DFT results

Compound, System, Method, Remark, Energy of formation [eV]
rhombohedral InSe, "neutral In vacancy (site 2 of 2), In-rich environment, 28 atoms per supercell", DFT (LDA), doubtful: it includes the strain energy of another functional's geometry, 2.41